DFT results

[DFT (PBEsol)] hcp Y (space group P63/mmc), (0001) surface, 8.4 Å film: surface energy γ = 1.1 J/m^2
[r2SCAN meta-GGA] ordered Sc0.5Al0.5N(010) surface (space group Cm, No. 8), 15.2 Å film: surface energy γ = 1.8 J/m^2